DFT results

| formula | symmetry | functional | remark | result |
|---|---|---|---|---|
| Be$_{2}$Ge$_{2}$AsP$_{3}$ | C2, #5 | a search for surface states (r²SCAN+rVV10) | may differ on a face or cut of like energy | calculated reach of empty surface states into the gap 0.45 eV; calculated reach of filled surface states into the gap 0.00 eV; calculated part of the gap that surface states fill 0.45 eV |
| MgIn2N2 | R-3m | a search for surface states (r²SCAN) | - | calculated reach of empty surface states into the gap 0.05 eV; calculated reach of filled surface states into the gap 0.00 eV; calculated part of the gap that surface states fill 0.05 eV |
| SrAl2Te4 | I422 | a search for surface states (r²SCAN+rVV10) | - | calculated reach of empty surface states into the gap 0.00 eV; calculated reach of filled surface states into the gap 0.00 eV; calculated part of the gap that surface states fill 0.00 eV |
| double perovskite strontium magnesium tungstate | I4/m, #87 | a search for surface states (r²SCAN) | may differ on a face or cut of like energy | calculated reach of empty surface states into the gap 0.00 eV; calculated reach of filled surface states into the gap 0.52 eV; calculated part of the gap that surface states fill 0.52 eV |
| CuGa$_{3}$As$_{2}$Te$_{2}$ | P$\bar{4}$m2, #115 | a search for surface states (r²SCAN) | a narrow gap among heavy atoms, without spin-orbit coupling | calculated reach of empty surface states into the gap 0.00 eV; calculated reach of filled surface states into the gap 0.00 eV; calculated part of the gap that surface states fill 0.00 eV |
| Sr$_{2}$GeO$_{4}$ (strontium orthogermanate) | P2$_{1}$/c, #14 | a search for surface states (r²SCAN) | - | calculated reach of empty surface states into the gap 0.56 eV; calculated reach of filled surface states into the gap 0.00 eV; calculated part of the gap that surface states fill 0.56 eV |
| ordered CdTe$_{0.75}$S$_{0.25}$ | Pmm2, #25 | a search for surface states (r²SCAN+rVV10) | may differ on a face or cut of like energy | calculated reach of empty surface states into the gap 0.00 eV; calculated reach of filled surface states into the gap 0.00 eV; calculated part of the gap that surface states fill 0.00 eV |
| sphalerite (zinc monosulfide) | - | a search for surface states (r²SCAN+rVV10) | - | calculated reach of empty surface states into the gap 0.00 eV; calculated reach of filled surface states into the gap 0.00 eV; calculated part of the gap that surface states fill 0.00 eV |
| TaSb$_{3}$O$_{7}$ | P2$_{1}$, #4 | a search for surface states (r²SCAN) | - | calculated reach of empty surface states into the gap 0.00 eV; calculated reach of filled surface states into the gap 0.00 eV; calculated part of the gap that surface states fill 0.00 eV |
| pyrochlore Y2Ge2O7 | Fd-3m | a search for surface states (r²SCAN) | may differ on a face or cut of like energy; a learned potential puts a cut that couldn't be used 0.30 J/m² lower | calculated reach of empty surface states into the gap 0.35 eV; calculated reach of filled surface states into the gap 0.80 eV; calculated part of the gap that surface states fill 1.15 eV |
| clinoenstatite-type magnesium metagermanate | - | a search for surface states (r²SCAN) | may differ on a face or cut of like energy | calculated reach of empty surface states into the gap 0.00 eV; calculated reach of filled surface states into the gap 0.12 eV; calculated part of the gap that surface states fill 0.12 eV |
| In3AlP4 | P-43m | a search for surface states (r²SCAN+rVV10) | - | calculated reach of empty surface states into the gap 0.21 eV; calculated reach of filled surface states into the gap 0.01 eV; calculated part of the gap that surface states fill 0.22 eV |
| Ag$_{2}$CdGeTeSe$_{3}$ | Cm, #8 | a search for surface states (r²SCAN+rVV10) | may differ on a face or cut of like energy; a learned potential puts a cut that couldn't be used 0.07 J/m² lower; a narrow gap among heavy atoms, without spin-orbit coupling | calculated reach of empty surface states into the gap 0.00 eV; calculated reach of filled surface states into the gap 0.00 eV; calculated part of the gap that surface states fill 0.00 eV |
| SrBe3O4 | P-62c | a search for surface states (r²SCAN) | - | calculated reach of empty surface states into the gap 0.87 eV; calculated reach of filled surface states into the gap 0.19 eV; calculated part of the gap that surface states fill 1.06 eV |
| CuMg$_{2}$AlSe$_{4}$ | I$\bar{4}$2m, #121 | a search for surface states (r²SCAN) | may differ on a face or cut of like energy | calculated reach of empty surface states into the gap 0.00 eV; calculated reach of filled surface states into the gap 0.01 eV; calculated part of the gap that surface states fill 0.01 eV |
| RaCaTi$_{2}$O$_{6}$ | P4/mmm, #123 | a search for surface states (r²SCAN) | may differ on a face or cut of like energy | calculated reach of empty surface states into the gap 0.03 eV; calculated reach of filled surface states into the gap 0.24 eV; calculated part of the gap that surface states fill 0.26 eV |
| BaCdSiSe$_{4}$ | Ama2, #40 | a search for surface states (r²SCAN) | - | calculated reach of empty surface states into the gap 0.00 eV; calculated reach of filled surface states into the gap 0.14 eV; calculated part of the gap that surface states fill 0.14 eV |
| GaV$_{3}$O$_{9}$ | C2/c, #15 | a search for surface states (r²SCAN) | a learned potential puts a cut that couldn't be used 0.09 J/m² lower | calculated reach of empty surface states into the gap 0.10 eV; calculated reach of filled surface states into the gap 0.25 eV; calculated part of the gap that surface states fill 0.35 eV |
| Ga$_{2}$GeTe$_{4}$ | I$\bar{4}$, #82 | a search for surface states (r²SCAN+rVV10) | a learned potential puts a cut that couldn't be used 0.19 J/m² lower; the crystal distorts in a learned potential; a narrow gap among heavy atoms, without spin-orbit coupling | calculated reach of empty surface states into the gap 0.07 eV; calculated reach of filled surface states into the gap 0.00 eV; calculated part of the gap that surface states fill 0.07 eV |
| zinc blende gallium mononitride | F$\bar{4}$3m, #216 | a search for surface states (r²SCAN) | - | calculated reach of empty surface states into the gap 0.04 eV; calculated reach of filled surface states into the gap 0.17 eV; calculated part of the gap that surface states fill 0.21 eV |
| MgCdSn$_{2}$P$_{4}$ | I$\bar{4}$, #82 | a search for surface states (r²SCAN+rVV10) | may differ on a face or cut of like energy | calculated reach of empty surface states into the gap 0.24 eV; calculated reach of filled surface states into the gap 0.00 eV; calculated part of the gap that surface states fill 0.24 eV |
| LaCuSe$_{2}$ | P2$_{1}$/c, #14 | a search for surface states (r²SCAN) | - | calculated reach of empty surface states into the gap 0.00 eV; calculated reach of filled surface states into the gap 0.02 eV; calculated part of the gap that surface states fill 0.02 eV |
| ordered Sc$_{0.5}$Ga$_{0.5}$N | Pmc2$_{1}$, #26 | a search for surface states (r²SCAN) | may differ on a face or cut of like energy | calculated reach of empty surface states into the gap 0.34 eV; calculated reach of filled surface states into the gap 0.20 eV; calculated part of the gap that surface states fill 0.54 eV |
| Bi3TaO7 | C2221 | a search for surface states (r²SCAN) | may differ on a face or cut of like energy; the crystal distorts in a learned potential | calculated reach of empty surface states into the gap 0.43 eV; calculated reach of filled surface states into the gap 0.18 eV; calculated part of the gap that surface states fill 0.61 eV |
| Cd$_{2}$P$_{3}$Cl | C2/c, #15 | a search for surface states (r²SCAN+rVV10) | - | calculated reach of empty surface states into the gap 0.00 eV; calculated reach of filled surface states into the gap 0.00 eV; calculated part of the gap that surface states fill 0.00 eV |
| Ge$_{6}$SiO$_{8}$ | F$\bar{4}$3m, #216 | a search for surface states (r²SCAN) | the crystal distorts in a learned potential | calculated reach of empty surface states into the gap 0.11 eV; calculated reach of filled surface states into the gap 0.12 eV; calculated part of the gap that surface states fill 0.23 eV |
| Bi$_{2}$Zr$_{4}$O$_{11}$ | C2/c, #15 | a search for surface states (r²SCAN) | - | calculated reach of empty surface states into the gap 0.00 eV; calculated reach of filled surface states into the gap 0.25 eV; calculated part of the gap that surface states fill 0.25 eV |
| defect chalcopyrite cadmium selenogallate | - | a search for surface states (r²SCAN+rVV10) | may differ on a face or cut of like energy | calculated reach of empty surface states into the gap 0.00 eV; calculated reach of filled surface states into the gap 0.66 eV; calculated part of the gap that surface states fill 0.66 eV |
| Mg$_{6}$TiO$_{8}$ | Fm$\bar{3}$m, #225 | a search for surface states (r²SCAN) | - | calculated reach of empty surface states into the gap 0.04 eV; calculated reach of filled surface states into the gap 0.41 eV; calculated part of the gap that surface states fill 0.45 eV |
| Ag2BeSnS4 | I-4 | a search for surface states (r²SCAN+rVV10) | a learned potential puts a cut that couldn't be used 0.17 J/m² lower | calculated reach of empty surface states into the gap 0.00 eV |
| InGa$_{2}$N$_{3}$ | Cmc2$_{1}$, #36 | a search for surface states (r²SCAN+rVV10) | may differ on a face or cut of like energy | calculated reach of empty surface states into the gap 0.12 eV; calculated reach of filled surface states into the gap 0.12 eV; calculated part of the gap that surface states fill 0.23 eV |
| Mg$_{2}$SnO$_{4}$ (magnesium orthostannate) | Pbam, #55 | a search for surface states (r²SCAN) | - | calculated reach of empty surface states into the gap 0.00 eV; calculated reach of filled surface states into the gap 0.06 eV; calculated part of the gap that surface states fill 0.06 eV |